crystal; space group; functional; result
Nb2Pd8Ga; Immm, orthorhombic; r²SCAN; "plasma frequency 2.99 eV; rms Fermi velocity 3.55 ×10⁵ m/s; resistivity times mean free path 22.2 ×10⁻¹⁶ Ω m²; lowest plasma frequency 1.66 eV; highest plasma frequency 3.72 eV; resistivity times mean free path along best axis 14.8 ×10⁻¹⁶ Ω m²"
Rb3ScV2O8; P-3m1, trigonal; r²SCAN; "electron density of states mass 2.5 m_e; effective density of conduction states at 300 K 1e+20 per cm³; distance to the next conduction band 0.00 eV; hole mass 3.5 m_e; hole density of states mass 11 m_e; effective density of valence states at 300 K 9.6e+20 per cm³"